Computed values

Calculations on TaMoS3Se (No. 156) with HISS+SOC yield a theoretical band gap of 0.0 eV.